Computed values

r2SCAN meta-GGA gives NiRuTaSi3 (Cm) a DOS near EF (about ±0.4 eV) of 0.358 states/eV per atom.

EAM (force field) predicts that a CoTa5(100) slab (Cmmm) (thickness t = 9.1 Å) has a surface energy γ of 1.9 J/m^2.

PET-OMat-S (machine-learned potential) predicts that YAgSe2 (P212121) has a volume per atom of 25 A^3/atom.

DFT (PBEsol) predicts that a Cd-for-Zn substitution (Cd_{Zn}) in ZnNiPd2 (P4/mmm) (1 out of 8) has a DOS near EF (about ±0.4 eV) of 1.020 states/eV per atom, a spin polarization near the Fermi level of -22.34 %, a total spin magnetic moment of the cell of 2.393 μB and a maximum atom-resolved spin moment of 0.282 μB.

HSE06 hybrid DFT predicts that a Pt3W(100) slab (Pmmn) (thickness t = 9.1 Å) has a WF of 5.4 eV.

r2SCAN meta-GGA gives Ag substituting for Nb in beta-Nb2C (P-31m) (1 in 18) a substitution energy of 3.5 eV.

DFT-LDA predicts that a neutral Pd-on-Se antisite (site 1 of 3) in PdNb2Se6 (C2/m) (45-atom cell) has a DOS near EF (about ±0.4 eV) of 0.261 states/eV per atom.

r2SCAN meta-GGA predicts that Pt5Al (C2/m) has a minimum atomic pair distance r_min of 2.625 Å.